Simulation summary

When the reaction O-H* + HfCpCl3 → O-Hf(C5H5)Cl2* + HCl (HfCpCl3 = trichloro(cyclopentadienyl)hafnium) at a full inhibitor layer of acetylacetone (enol) (bound by Hacac + OH* → C5H7O2* + H2O; 3.3 per nm²), less one molecule per cell, on amorphous HfO2 with 6.7×10¹⁴ OH/cm² (1.19 nm² supercell, gas pressure 10 Pa) is calculated with transition-state theory on optB88-vdW//r²SCAN+rVV10 (remark: not checked against measurements; from a constrained structure, not a true saddle; one patch of a glass that a learned potential made; the inhibitors move aside, over an unknown barrier; the true top may be higher; with estimated vibrations), the log10 of the net rate per site in s⁻¹, ignoring competing reactions (150 °C) is -6.4, the log10 of the net rate per site in s⁻¹, ignoring competing reactions (250 °C) is -5.8 and the log10 of the net rate per site in s⁻¹, ignoring competing reactions (350 °C) is -5.3.

When the reaction O-[C3H9Si]* + Ru(acac)2(CO)2 → O-Ru(acac)(CO)2* + [C3H9Si]acac (Ru(acac)2(CO)2 = bis(acetylacetonato)dicarbonylruthenium) at a full inhibitor layer of (dimethylamino)trimethylsilane (bound by SiMe3(NMe2) + H* → SiC3H9* + C2H7N; 2.8 per nm²), less one molecule per cell, on amorphous SiO2 with 4.1×10¹⁴ OH/cm² (1.45 nm² supercell, gas pressure 10 Pa) is calculated with transition-state theory on optB88-vdW//r²SCAN+rVV10 (remark: not checked against measurements; a higher saddle may lie on the way; crowded by its periodic images; one patch of a glass that a learned potential made; the slab has a lower form; with estimated vibrations), the log10 of the net rate per site in s⁻¹, ignoring competing reactions (150 °C) is -27.9 and the log10 of the net rate per site in s⁻¹, ignoring competing reactions (250 °C) is -23.3.

We ran transition-state theory on rev-vdW-DF2//r²SCAN+rVV10 on the reaction [C3H4F3S]* + MoCl5 → Cl* + [C3H4F3S]MoCl4 at a full inhibitor layer of CF3C2H4SH (bound by CF3C2H4SH → C3H4SF3* + ½ H2; 5.6 per nm²), less one molecule per cell, on pristine (100) surface of TiN (1.78 nm² supercell, gas pressure 10 Pa) (remark: not checked against measurements; from a constrained structure, not a true saddle; in the adsorbed product the ligand only bridges to the surface; its electronic state is in doubt; other bonds change too; the top may be a constrained point on the way into the layer; with estimated vibrations) and found that its log10 of the net rate per site in s⁻¹, ignoring competing reactions (250 °C) is -13.3, its log10 of the net rate per site in s⁻¹, ignoring competing reactions (400 °C) is -10.8 and its log10 of the net rate per site in s⁻¹, ignoring competing reactions (550 °C) is -9.3.